When an In atom (with a share of the trapped electrons; neighbours O at 2.16, 2.35, 2.35 and 2.64 Å; nearest metal Ga at 3.28 Å; 3.98 Å from the defect) at interstitial H (charge -1; as a hydroxyl; nearest metals In at 2.4 Å, Zn at 2.5 Å, Ga at 2.6 Å, Zn at 2.9 Å and In at 3.0 Å) in amorphous InGaZnO4 is calculated with r2SCAN meta-GGA (remark: a learned potential made the glass; the structure isn't a minimum in HSE06; it may ionize in a larger cell; metals trap two of the electrons, and in HSE06 such forms are almost never as stable as charge +1), the s-electron gain inside the atomic sphere vs. the same atom with no defect is 0.29.

When an In atom (with a share of the trapped electrons; neighbours O at 2.11, 2.20, 2.32 and 2.56 Å; nearest metal In at 2.90 Å; 4.99 Å from the defect) at an O vacancy holding one H (charge -1; as H on metal; the missing O was bonded to 3 In and 1 Zn; nearest metals Zn at 1.9 Å, In at 2.2 Å, In at 2.2 Å, In at 2.8 Å and Zn at 3.5 Å) in non-crystalline In–Ga–Zn oxide with [In]:[Ga]:[Zn] = 2:1:1 is calculated with r2SCAN meta-GGA (remark: a learned potential made the glass; it may ionize in a larger cell; metals trap two of the electrons, and in HSE06 such forms are almost never as stable as charge +1), the s-electron gain inside the atomic sphere vs. the same atom with no defect is 0.18.

We ran r2SCAN meta-GGA on a Ga atom (with a share of the trapped electrons; neighbours O at 1.91, 1.94, 1.96 and 2.17 Å; nearest metal Ga at 2.96 Å; 1.65 Å from the defect) at an O vacancy (charge 0; the missing O was bonded to 3 Ga; nearest metals Ga at 1.5 Å, Ga at 1.7 Å, Ga at 2.3 Å, Ga at 3.1 Å and Zn at 3.1 Å) in amorphous In-Ga-Zn oxide (In:Ga:Zn = 1:4:1) (remark: a learned potential made the glass) and found that its s-electron gain inside the atomic sphere vs. the same atom with no defect is 0.05.

When an In atom (with a share of the trapped electrons; neighbours O at 2.17, 2.20, 2.38 and 2.52 Å; nearest metal Zn at 2.80 Å; 1.74 Å from the defect) at an O vacancy (charge 0; the missing O was bonded to 1 In, 1 Ga and 2 Zn; nearest metals Zn at 1.7 Å, In at 1.7 Å, Ga at 2.0 Å, Zn at 2.4 Å and Zn at 3.5 Å) in non-crystalline In–Ga–Zn oxide with [In]:[Ga]:[Zn] = 2:1:3 is calculated with r2SCAN meta-GGA (remark: a learned potential made the glass; it may ionize in a larger cell; includes a lasting rearrangement of the glass), the s-electron gain inside the atomic sphere vs. the same atom with no defect is 0.23.

When an In atom (with a share of the trapped electrons; neighbours O at 2.13, 2.20, 2.25 and 2.26 Å; nearest metal In at 2.97 Å; 1.69 Å from the defect) at an O vacancy (charge 0; the missing O was bonded to 2 In and 1 Zn; nearest metals In at 1.7 Å, Zn at 1.7 Å, In at 1.8 Å, Zn at 3.4 Å and Zn at 3.5 Å) in amorphous In-Zn oxide (In:Zn = 1:1) is calculated with r2SCAN meta-GGA (remark: a learned potential made the glass), the s-electron gain inside the atomic sphere vs. the same atom with no defect is 0.10.

We ran r2SCAN meta-GGA on an In atom (with a share of the trapped electrons; neighbours O at 2.08, 2.15, 2.24, 2.41 and 2.48 Å; nearest metal Ga at 2.58 Å; 1.77 Å from the defect) at an O vacancy holding one H (charge -1; as H on metal; the missing O was bonded to 1 In and 3 Zn; nearest metals Ga at 1.5 Å, In at 1.8 Å, Zn at 2.5 Å, Zn at 2.6 Å and Zn at 3.3 Å) in non-crystalline In–Ga–Zn oxide with [In]:[Ga]:[Zn] = 1:1:4 (remark: a learned potential made the glass; metals trap two of the electrons, and in HSE06 such forms are almost never as stable as charge +1) and found that its s-electron gain inside the atomic sphere vs. the same atom with no defect is 0.09.

When an In atom (with a share of the trapped electrons; neighbours O at 2.14, 2.24, 2.27 and 2.31 Å; nearest metal Zn at 2.80 Å; 2.67 Å from the defect) at interstitial H (charge -1; as a hydroxyl; nearest metals In at 2.3 Å, Zn at 2.4 Å, In at 2.5 Å, Zn at 2.5 Å and In at 2.7 Å) in non-crystalline In–Ga–Zn oxide with [In]:[Ga]:[Zn] = 4:1:1 is calculated with r2SCAN meta-GGA (remark: a learned potential made the glass; it may ionize in a larger cell; metals trap two of the electrons, and in HSE06 such forms are almost never as stable as charge +1), the s-electron gain inside the atomic sphere vs. the same atom with no defect is 0.18.

When an In atom (with a share of the trapped electrons; neighbours O at 2.16, 2.20, 2.25, 2.27 and 2.28 Å; nearest metal Ga at 2.98 Å; 1.94 Å from the defect) at an O vacancy (charge 0; the missing O was bonded to 2 In and 2 Zn; nearest metals Zn at 1.6 Å, Zn at 1.7 Å, In at 1.9 Å, In at 2.6 Å and Ga at 3.4 Å) in non-crystalline In–Ga–Zn oxide with [In]:[Ga]:[Zn] = 2:1:2 is calculated with r2SCAN meta-GGA (remark: a learned potential made the glass), the s-electron gain inside the atomic sphere vs. the same atom with no defect is 0.04.

When an In atom (with a share of the trapped electrons; neighbours O at 2.11, 2.13 and 2.18 Å; nearest metal In at 2.87 Å; 6.32 Å from the defect) at interstitial H (charge -1; as a hydroxyl; nearest metals Ga at 2.6 Å, In at 2.6 Å, Ga at 2.6 Å, In at 2.7 Å and Ga at 3.1 Å) in non-crystalline In–Ga–Zn oxide with [In]:[Ga]:[Zn] = 2:2:1 is calculated with r2SCAN meta-GGA (remark: a learned potential made the glass; it may ionize in a larger cell; metals trap two of the electrons, and in HSE06 such forms are almost never as stable as charge +1), the s-electron gain inside the atomic sphere vs. the same atom with no defect is 0.15.